We ran HSE06-D3(BJ)//r2SCAN+rVV10 with a CCSD(T) cluster correction on the etch step (*O)3Sn(OH) + HF(g) + H2O(g) → (*O)3SnF + H2O(g) + H2O(g) (HF replacing OH, with H2O as the proton's relay; Sn in place of the reacting Si atom) on α-cristobalite SiO2(101) with 4.9 single silanols per nm² (1.63 nm² cell) (remark: not checked against measurements; a lower adsorbed state, with the proton already passed, may exist) and found that its co-adsorption energy of the two reactant molecules (negative if bound) is -1.41 eV.